According to HISS, C on N's site with added H near the interface of SiO2 on the polar faces of GaN (3.9 Å from the SiO2/Ga-face GaN(0001) interface (interface 1), on the GaN side) (remark: one site in one model; the same calculation in HSE06 missed its lab check) has a transition level above valence band of GaN (+1/0) of 0.25 eV. According to TASK, V_N defect in the interface region of Al2SiO5 on GaN(0001) (0.8 Å from the Al2SiO5/N-face GaN(000-1) interface (interface 2), on the GaN side) (remark: one site in one model; a metastable level in HSE06; includes a wider rearrangement of the stack; the same calculation in HSE06 missed its lab check) has a transition level above valence band of GaN (+3/+2) of 0.28 eV, a transition level above valence band of GaN (+2/+1) of 0.16 eV, a transition level above valence band of GaN (+1/0) of 3.05 eV and a transition level above valence band of GaN (0/-1) of 3.05 eV. According to HISS, an O vacancy near the interface of Al2O3 on GaN(0001) (1.1 Å into the amorphous Al2O3 from interface 2, the N face, (000-1), of GaN against Al2O3) (remark: one site in one model; one charge is only metastable; the defect moves or rebonds away from this site; a lower structure may be missing; the same calculation in HSE06 missed its lab check) has a transition level above valence band of GaN (+2/+1) of 5.46 eV. At the HSE level, the H-decorated V_Ga near the interface of Al0.25Ga0.75N grown pseudomorphically on GaN(0001) (4.2 Å into the Al0.25Ga0.75N from interface 1, the Ga face, (0001), of GaN against Al0.25Ga0.75N) (remark: one site in one model; one charge is only metastable; the defect moves or rebonds away from this site; a broken-symmetry spin state; this method missed its lab check) shows a transition level above valence band of GaN (+2/+1) of -0.26 eV. At the HISS level, a Ga vacancy near the interface of pseudomorphic Al0.5Ga0.5N on GaN(0001) (4.2 Å into the GaN from interface 2, the N face, (000-1), of GaN against Al0.5Ga0.5N, at a site bonded to 4 N) (remark: one site in one model; a metastable level in HSE06; the defect moves or rebonds away from this site; the same calculation in HSE06 missed its lab check) shows a transition level above valence band of GaN (+3/+2) of 1.41 eV.